With rVV10, we obtain for PtTlF6 (No. 12) (remark: doubtful: it relaxed to a cell whose proportions differ from the given one's by over 8%) a formation energy of -1.63 eV/atom.

Calculations on NaCaLaBr6 (No. 143) with vdW-DF yield a formation energy of -2.45 eV/atom.

With r²SCAN, we obtain for SrPb2O2F2 (C2/m) (remark: doubtful: it includes the strain energy of another functional's geometry) a formation energy of -2.38 eV/atom.

With PET-OMat-S+D3(BJ) (machine-learned potential), we obtain for wurtzite-stannite Ag2ZnSiS4 a formation energy of -0.55 eV/atom.

With GGA-PBEsol, we obtain for Ta8CuRuRh2 (No. 139) a formation energy of -0.13 eV/atom.

Calculations on LiIn2PS2 (I-4m2) with r²SCAN yield a formation energy of -0.88 eV/atom.

With GGA-PBEsol, we obtain for Mn3Pb (P63/mmc) a formation energy of 0.42 eV/atom.

Calculations on AgCuMnSiTe4 (No. 82) with r2SCAN+rVV10 yield a formation energy of -0.19 eV/atom.

With r²SCAN, we obtain for ordered LaY2Sn0.5Si0.5C (No. 139) a formation energy of -0.61 eV/atom.

With HSE, we obtain for Cu2TlGaSe4 (No. 121) a formation energy of -0.48 eV/atom.

With MS-B86bl, we obtain for ScNaTe2 (No. 113) a formation energy of -1.11 eV/atom.

With r²SCAN, we obtain for Hf2SnPtTe8 (No. 156) (remark: doubtful: it includes the strain energy of another functional's geometry) a formation energy of -0.64 eV/atom.

With r²SCAN, we obtain for ZnIn2GeO6 (No. 146) a formation energy of -1.77 eV/atom.

Calculations on Li2ZnSiS4 (No. 121) with r²SCAN yield a formation energy of -1.17 eV/atom.

Calculations on V8Ir (No. 139) with vdW-DF-C09 (remark: doubtful: it includes the strain energy of another functional's geometry) yield a formation energy of -0.24 eV/atom.

With PBEsol+D3(BJ), we obtain for ordered KLiSe0.5Te0.5 (No. 99) a formation energy of -1.26 eV/atom.